[MACE-MPA-0+D3(BJ) (machine-learned potential)] InF₃ (Pm3̄m), -3% biaxial (110) strain at constant perpendicular cell length: lowest ω_opt(Γ) (< 0 if imaginary) = 62.39 cm^-1